Simulation summary

Crystal  Symmetry  Theory  Remark  Heat of formation [eV/atom]  experimental value
LuSmTe2  R-3m  PBEsol  -  -1.44  -
BiSb  P63/mmc  PBE+D4  -  0.08  -
LaNi2SnSi  I4mm  r2SCAN  -  -0.64  -
PbHgTe2  R-3m  revTPSS  doubtful: it includes the strain energy of another functional's geometry  -0.16  -
Sc2YN3  C2/m  PBEsol  -  -1.97  -
spinel Sn3N4  Fd-3m  PBEsol+D3  doubtful: it includes the strain energy of another functional's geometry  -0.09  -
Be2ZnCd3Se6  P1  WC  doubtful: it includes the strain energy of another functional's geometry  -0.63  -
RuRh  R-3m  MACE-MPA-0 (machine-learned potential)  -  0.07  -
ScYAl2N4  P2/m  PET-MAD-S 1.6 (machine-learned potential)  -  -1.62  -
SrPd2As2  P4/nmm  PBE  -  -0.76  -
V6AlSb  Pm-3  PBE  -  -0.17  -
ordered CdS0.25Te0.75  Pm  PBE  doubtful: it includes the strain energy of another functional's geometry  -0.36  -
FeAl2  Pmmm  MACE-MPA-0 (machine-learned potential)  -  -0.31  FeAl2 (P-1): formation enthalpy = -18.9 kcal/mol (298 K)
Li4Mn4PAs3  P4mm  PBEsol  -  -0.51  -
Hf2TiGeO8  P2/m  LDA  doubtful: it includes the strain energy of another functional's geometry  -3.22  -
L21 LuCu2In  -  PBE  -  -0.30  -
W2GeSiO8  Pmmm  PBEsol  -  -2.01  -
YbZrS2F2  P4mm  PBEsol  -  -2.77  -
TiRuCoNi  F-43m  PBE+rVV10L  -  -0.17  -
cubic perovskite RbMgF3  Pm-3m  LAK  -  -3.66  -
Y3Sc2AlN6  P3m1  PBEsol  doubtful: it includes the strain energy of another functional's geometry  -1.72  -
BaZrIn6  P4/mmm  PBEsol  -  -0.27  -
Na3VSb2Cl2  Fmm2  PET-OMat-S (machine-learned potential)  -  -0.71  -
NbCoCu  Imma  PET-OMat-S (machine-learned potential)  -  0.01  -
YScF6  P-3m1  PBE  -  -3.95  -
Ga3O4  Fd-3m  r2SCAN  -  -1.77  -
CrSBr  Pmmn  PBE+D2  doubtful: it includes the strain energy of another functional's geometry  -0.88  -
ZrTi3Si2Ge2  Pmm2  LDA  -  -0.55  -
GdPt2Sn2  P4/nmm  PBE+U  -  -0.75  -
ordered In0.75Ga0.25As  Cm  r2SCAN  -  -0.38  -
LuYTa2O8  C2  MACE-MPA-0 (machine-learned potential)  -  -3.44  -
K4SrSe2I2  P4/mmm  PET-OMat-S (machine-learned potential)  -  -1.32  -